Calculations on a neutral Hf vacancy in HfTiO4 [P21212] with r²SCAN yield a net magnetic moment of the vacancy supercell relative to the pristine supercell of 0.00 μB.
Calculations on neutral Vac_{In} in orthorhombic indium orthovanadate with r2SCAN+rVV10 yield a net magnetic moment of the vacancy supercell relative to the pristine supercell of 1 μB.
With r2SCAN+rVV10, we obtain for neutral V_{Cd} in chalcopyrite cadmium germanium diphosphide (remark: unsure) a net magnetic moment of the vacancy supercell relative to the pristine supercell of 0.00 μB.
With r²SCAN, we obtain for neutral V_{Al} in Al₃Ca₃N₅ [P-1] a net magnetic moment of the vacancy supercell relative to the pristine supercell of 1 μB.
With r²SCAN, we obtain for neutral V_{Al} in AlGa₂N₃ [Cmc2₁] a net magnetic moment of the vacancy supercell relative to the pristine supercell of 3 μB.
With r²SCAN, we obtain for neutral V_{N} in Hf₃C₂N [P-3m1] a net magnetic moment of the vacancy supercell relative to the pristine supercell of 0.00 μB.
With r2SCAN+rVV10, we obtain for a neutral Mg vacancy in Na2Ba2Mg15 [R-3m] a net magnetic moment of the vacancy supercell relative to the pristine supercell of 0.00 μB.
Calculations on neutral V_{Te} in ordered Mg₀.₇₅Hg₀.₂₅Te [P-43m] with r2SCAN+rVV10 yield a net magnetic moment of the vacancy supercell relative to the pristine supercell of 0.00 μB.
With r²SCAN, we obtain for neutral V_{S} in shandite-type Tl₂Pd₃S₂ a net magnetic moment of the vacancy supercell relative to the pristine supercell of 0.00 μB.
Calculations on neutral V_{Ca} in Ag₂CaGe₂ [I4/mmm] with r²SCAN yield a net magnetic moment of the vacancy supercell relative to the pristine supercell of 0.00 μB.
With r²SCAN, we obtain for neutral V_{Se} in platinum(IV) selenide [R-3m] a net magnetic moment of the vacancy supercell relative to the pristine supercell of 0.00 μB.
Calculations on neutral V_{Co} in AlCoMn₂ [F-43m] with r²SCAN yield a net magnetic moment of the vacancy supercell relative to the pristine supercell of -2.75 μB.
Calculations on neutral V_{Mo} in 2H-moly disulfide [P6₃/mmc] with r2SCAN+rVV10 yield a net magnetic moment of the vacancy supercell relative to the pristine supercell of 0.00 μB.
Calculations on a neutral Te vacancy in rhombohedral Bi2Te3 [R-3m] with r2SCAN+rVV10 yield a net magnetic moment of the vacancy supercell relative to the pristine supercell of 0.00 μB.
Calculations on neutral V_{Al} in gahnite (zinc aluminate) with r²SCAN yield a net magnetic moment of the vacancy supercell relative to the pristine supercell of 3 μB.
With r2SCAN+rVV10, we obtain for neutral V_{I} in InCsI₂ [P2₁/c] a net magnetic moment of the vacancy supercell relative to the pristine supercell of 1 μB.
With r²SCAN, we obtain for neutral V_{Se} in Bi₂Ca₂Se₅ [P-3m1] a net magnetic moment of the vacancy supercell relative to the pristine supercell of 0.00 μB.
Calculations on a neutral S vacancy in HgBeS2 [I-42d] with r²SCAN yield a net magnetic moment of the vacancy supercell relative to the pristine supercell of 0.00 μB.
Calculations on a neutral Se vacancy in Tb5SiSe5 [C2/m] with r2SCAN+rVV10 (remark: 4f moments left out) yield a net magnetic moment of the vacancy supercell relative to the pristine supercell of 0.00 μB.
With r²SCAN, we obtain for neutral V_{In} in InBiS₂ [R-3m] a net magnetic moment of the vacancy supercell relative to the pristine supercell of 0.00 μB.
Calculations on neutral V_{Br} in Zn₂HgAuAs₂Br₂ [Pmma] with r²SCAN yield a net magnetic moment of the vacancy supercell relative to the pristine supercell of 0.00 μB.
Calculations on neutral V_{Pd} in Cu₃Pd₂ [P4/mmm] with r²SCAN yield a net magnetic moment of the vacancy supercell relative to the pristine supercell of 0.00 μB.
With r²SCAN, we obtain for neutral V_{Cd} in Cd₃Au₃Y₂ [R3m] a net magnetic moment of the vacancy supercell relative to the pristine supercell of 0.00 μB.
With r²SCAN, we obtain for neutral V_{Bi} in BiAuNa₂ [Cmcm] a net magnetic moment of the vacancy supercell relative to the pristine supercell of 0.00 μB.
With r²SCAN, we obtain for a neutral N vacancy in alpha-NaFeO2-type SrHfN2 [R-3m] a net magnetic moment of the vacancy supercell relative to the pristine supercell of 0.00 μB.
With r²SCAN, we obtain for neutral V_{Ti} in Ti₈CN₂ [C2/m] a net magnetic moment of the vacancy supercell relative to the pristine supercell of 0.00 μB.
With r²SCAN, we obtain for neutral V_{Os} in OsZr [Pm-3m] a net magnetic moment of the vacancy supercell relative to the pristine supercell of 0.00 μB.
Calculations on a neutral Se vacancy in HgIn4Te2Se [P2/m] with r2SCAN+rVV10 yield a net magnetic moment of the vacancy supercell relative to the pristine supercell of 0.00 μB.
Calculations on neutral V_{N} in titanium(III) nitride with r2SCANh yield a net magnetic moment of the vacancy supercell relative to the pristine supercell of 0.00 μB.
With r²SCAN, we obtain for a neutral Se vacancy in In2TeSe [Pm] a net magnetic moment of the vacancy supercell relative to the pristine supercell of 0.00 μB.
With r2SCAN+rVV10, we obtain for neutral V_{Ag} in tetragonal silver indium disulfide a net magnetic moment of the vacancy supercell relative to the pristine supercell of 0.00 μB.
Calculations on neutral V_{Al} in Al₂Zr₅C₃ [R-3m] with r²SCAN yield a net magnetic moment of the vacancy supercell relative to the pristine supercell of 0.07 μB.